Calculated properties

r2SCAN shifted to the HSE06 gap gives GaO5PbPu (space group C2/c) a refractive index at 589 nm for light polarized along b of 2.28, a refractive index for 589 nm light polarised at an angle of 4° to the a-axis of 2.31 and a refractive index at 589 nm nearly normal to the ab plane of 2.38.

r2SCAN shifted to the HSE06 gap gives Li2S4SbSm (space group P2/m) a refractive index at 589 nm for light polarized almost perpendicular to the bc plane of 2.95, a refractive index at 589 nm for light polarized along b of 3.22 and a refractive index (589 nm, 6° from c) of 3.22.

r2SCAN+U shifted to the HSE06 gap gives ferric fluoride (space group P6/mmm) a refractive index for 589 nm light polarised normal to the c axis of 1.51 and a n_c(589 nm) of 1.52. When FeF3 (R-3c) is measured, the refractive index is 1.541 (at 589 nm, in the basal plane) and the refractive index is 1.552 (at 589 nm, along c).

r2SCAN shifted to the HSE06 gap predicts that M'-type gadolinium orthotantalate has a refractive index (589 nm, 15° from c) of 2.04, a refractive index at 589 nm for light polarized along b of 2.06 and a refractive index for 589 nm light polarised at an angle of 21° to the a-axis of 2.16.

r2SCAN+rVV10 shifted to the HSE06 gap predicts that Ag2Cl6HgPb (space group R3) has a refractive index for 589 nm light polarised normal to the c axis of 2.14 and a n_c(589 nm) of 2.10.

r2SCAN shifted to the HSE06 gap predicts that CaN2Sr (space group C2/m) has a refractive index n for 589 nm light polarised nearly perpendicular to (010) of 1.80, a refractive index (589 nm, 19° from c) of 1.52 and a refractive index for 589 nm light polarised at an angle of 27° to the a-axis of 2.67.

r2SCAN+rVV10 shifted to the HSE06 gap gives TaTe2Cl6 (space group P-1) a refractive index (589 nm, 37° from c) of 1.03, a refractive index for 589 nm light polarised at an angle of 23° to the a-axis of 2.14 and a refractive index at 589 nm for light polarized along b of 2.58.

r2SCAN+rVV10 shifted to the HSE06 gap predicts that As2CdFr4 (space group R-3m) has a refractive index for 589 nm light polarised normal to the c axis of 2.96 and a n_c(589 nm) of 3.56.

r2SCAN shifted to the HSE06 gap predicts that MgO8S2Sn (space group C2/m) has a refractive index for 589 nm light polarised at an angle of 9° to the a-axis of 1.77, a refractive index at 589 nm for light polarized along b of 1.77 and a refractive index at 589 nm nearly normal to the ab plane of 1.79.

r2SCAN+rVV10 shifted to the HSE06 gap predicts that Fr3MgH5 (space group I4/mcm) has a refractive index for 589 nm light polarised normal to the c axis of 1.84 and a n_c(589 nm) of 1.85.

r2SCAN+rVV10 shifted to the HSE06 gap predicts that Ba3Ge2As4 (space group C2/c) has a refractive index (589 nm, 8° from c) of 3.64, a refractive index at 589 nm for light polarized along b of 3.67 and a refractive index at 589 nm for light polarized almost perpendicular to the bc plane of 4.22.

r2SCAN+rVV10 shifted to the HSE06 gap gives Sr2GeSe4 (space group P21) a refractive index (589 nm, 35° from c) of 2.52, a refractive index for 589 nm light polarised at an angle of 53° to the a-axis of 2.53 and a refractive index at 589 nm for light polarized along b of 2.53.

r2SCAN+U shifted to the HSE06 gap gives Ag5CrCl8 (space group Cmmm) a n_a(589 nm) of 1.99, a refractive index at 589 nm for light polarized along b of 2.00 and a n_c(589 nm) of 2.02.

r2SCAN shifted to the HSE06 gap predicts that Cs2O4PmTb (space group P2/m) has a refractive index at 589 nm normal to the ab plane of 1.91, a refractive index at 589 nm for light polarized along b of 1.97 and a n_a(589 nm) of 1.98.

r2SCAN shifted to the HSE06 gap + spin-orbit coupling predicts that Pb2Se6Tl2U (space group C2/m) has a refractive index at 589 nm nearly normal to the ab plane of 3.35, a refractive index for 589 nm light polarised at an angle of 4° to the a-axis of 3.53 and a refractive index at 589 nm for light polarized along b of 3.85.

r2SCAN shifted to the HSE06 gap gives Ca2GaF7 (space group Pnma) a n_a(589 nm) of 1.44, a refractive index at 589 nm for light polarized along b of 1.44 and a n_c(589 nm) of 1.46.